Calculated properties

Compound  Space group  System  Method  Remark  Formation enthalpy [eV]
Ta<sub>3</sub>Pd  Pm-3n, No. 223  neutral Pd vacancy (V<sub>Pd</sub>), 32-atom cell, Pd-rich  r²SCAN-L  doubtful: it includes the strain energy of another functional's geometry  3.68
Y<sub>4</sub>RuPt<sub>3</sub>  P4/mmm, No. 123  neutral Ru on the Y site (Ru<sub>Y</sub>) (14-fold site), 32-atom cell, from the pure elements  SevenNet-l3i5 (machine-learned potential)  -  2.76
LaY<sub>2</sub>Pd<sub>9</sub>  P4/mmm, No. 123  neutral Pd self-interstitial (Pd<sub>i</sub>), 24-atom cell, from the pure elements  HSE06  doubtful: it includes the strain energy of another functional's geometry  1.83
Hf<sub>4</sub>S<sub>5</sub>Se<sub>3</sub>  P3m1, No. 156  neutral S vacancy (V<sub>S</sub>) (site 1 of 5), 36-atom cell, from the pure elements  r²SCAN+D3(BJ)-ATM  -  4.66
MgInBi  F-43m, No. 216  neutral Mg self-interstitial (Mg<sub>i</sub>), 24-atom cell, from the pure elements  PBEsol  doubtful  0.11
TaNbMo<sub>2</sub>C<sub>2</sub>  P3m1, No. 156  neutral C vacancy (V<sub>C</sub>) (next to 3 Mo and 3 Ta), 24-atom cell, from the pure elements  LDA  doubtful: it includes the strain energy of another functional's geometry  2.73
Pb<sub>2</sub>CdSeTe<sub>2</sub>  C2/m, No. 12  neutral Cd vacancy (V<sub>Cd</sub>) (next to 6 Te), 36-atom cell, from the pure elements  PET-OMat-S (machine-learned potential)  -  1.18
AlB2P3  Pmm2  neutral B vacancy (site 3 of 3), 48-atom cell, from the pure elements  PET-OMAD-S (machine-learned potential)  -  2.08